DFT results

Formula; Space group; System; Method; Result
Sr2CuO3; Immm; -0.8% biaxial strain in the (001) plane; DFT (PBE); "distance from Cu to its farthest first-shell neighbor 1.975 angstrom; (001) out-of-plane strain 0.531 %"
orthorhombic Ag3Cu3Sn2; Pmm2, #25; -; DFT-LDA; distance from Cu to its farthest first-shell neighbor 3.054 angstrom
orthorhombic Na3CuO2; Ibam, #72; -0.8% equibiaxial strain in (001); DFT (PBEsol); "distance from Cu to its farthest first-shell neighbor 1.865 angstrom; (001) out-of-plane strain 0.527 %"
Cu2NiSn; Amm2; -2% biaxial strain in the (001) plane; DFT (PBEsol); "distance from Cu to its farthest first-shell neighbor 2.906 angstrom; (001) out-of-plane strain 2.425 %"
triclinic CuWO4; P-1, #2; +1.5% equibiaxial strain in (010); DFT (PBE); "distance from Cu to its farthest first-shell neighbor 2.028 angstrom; (010) out-of-plane strain -0.924 %"
orthorhombic CuInSnO4; Pmc21, #26; at 5 gigapascals; DFT (r2SCAN); "distance from Cu to its farthest first-shell neighbor 2.249 angstrom; dilatation ΔV/V -3.546 %"
CoNi2Cu3; Pmmm; -1% uniaxial strain along [010]; DFT (PBE); "distance from Cu to its farthest first-shell neighbor 2.620 angstrom; mean ε_trans 0.412 %"
orthorhombic CuGaCl4; Cmmm, #65; at 2 gigapascals; DFT (PBEsol); "distance from Cu to its farthest first-shell neighbor 2.356 angstrom; dilatation ΔV/V -5.642 %"